{"compound": "ZrNiAl-type GdPdAl(10-10) slab", "system": "6.2 Å slab", "method": "PBEsol", "remark": "doubtful", "average DOS within approximately ±0.2 eV of the Fermi level [states/eV per atom]": 1.071}
{"compound": "tetragonal In2AsSb", "space_group": "P4/nmm, No. 129", "method": "HSE06", "remark": "doubtful", "average DOS within approximately ±0.2 eV of the Fermi level [states/eV per atom]": 0.288}
{"compound": "Sc4Au2AgGa", "space_group": "R-3m", "system": "(11-20) surface, 7.1 Å film", "method": "vdW-DF2", "average DOS within approximately ±0.2 eV of the Fermi level [states/eV per atom]": 0.977}
{"compound": "Y5AuTe4", "space_group": "I4/m", "method": "r2SCAN+SOC", "average DOS within approximately ±0.2 eV of the Fermi level [states/eV per atom]": 0.353}
{"compound": "tetragonal V3Cr2Ru(1 0 1) slab", "space_group": "P4/mmm, No. 123", "system": "8.3 Å slab", "method": "HSE06", "average DOS within approximately ±0.2 eV of the Fermi level [states/eV per atom]": 0.472}
{"compound": "Ru3Ga2Al", "system": "(010) film, about 13 Å thick ({110} on the underlying cubic axes), with Ge for the outermost Ga", "method": "WC", "average DOS within approximately ±0.2 eV of the Fermi level [states/eV per atom]": 0.844}
{"compound": "Heusler TiCu2Al(1 1 0) slab", "system": "4.2 Å slab", "method": "HSE06", "average DOS within approximately ±0.2 eV of the Fermi level [states/eV per atom]": 0.649}
{"compound": "tetragonal Sc5Ir4Pd(1 1 0) slab", "space_group": "P4/mmm, No. 123", "system": "4.5 Å slab", "method": "BEEF-vdW", "remark": "doubtful", "average DOS within approximately ±0.2 eV of the Fermi level [states/eV per atom]": 0.618}
{"compound": "tetragonal TiAgAl2(1 0 0) slab", "space_group": "I-4m2, No. 119", "system": "3.9 Å slab", "method": "HLE17", "average DOS within approximately ±0.2 eV of the Fermi level [states/eV per atom]": 1.467}
{"compound": "tetragonal Mg5Rh4Pt(1 1 0) slab", "space_group": "P4/mmm, No. 123", "system": "8.7 Å slab", "method": "PBEsol", "average DOS within approximately ±0.2 eV of the Fermi level [states/eV per atom]": 0.821}
{"compound": "monoclinic Hf3TaNb2C6(0 1 0) slab", "space_group": "C2/m, No. 12", "system": "4.8 Å slab", "method": "BEEF-vdW", "average DOS within approximately ±0.2 eV of the Fermi level [states/eV per atom]": 0.545}
{"compound": "orthorhombic HfMoN2(1 0 0) slab", "space_group": "Pnma, No. 62", "system": "10.9 Å slab", "method": "r2SCAN", "average DOS within approximately ±0.2 eV of the Fermi level [states/eV per atom]": 0.322}
{"compound": "tetragonal BaLa2Zn3(1 0 1) slab", "space_group": "P4/mmm, No. 123", "system": "14.3 Å slab", "method": "PBEsol", "average DOS within approximately ±0.2 eV of the Fermi level [states/eV per atom]": 0.959}
{"compound": "YSc2Al", "space_group": "P4mm", "system": "(110) surface, 9.4 Å film", "method": "BEEF-vdW", "average DOS within approximately ±0.2 eV of the Fermi level [states/eV per atom]": 1.359}
{"compound": "monoclinic Sr2GaSbP(1 0 0) slab", "space_group": "P21/m, No. 11", "system": "13.9 Å slab", "method": "r2SCAN+SOC", "average DOS within approximately ±0.2 eV of the Fermi level [states/eV per atom]": 0.355}
{"compound": "monoclinic Ru3CoNi2", "space_group": "Cm, No. 8", "method": "BEEF-vdW", "average DOS within approximately ±0.2 eV of the Fermi level [states/eV per atom]": 1.093}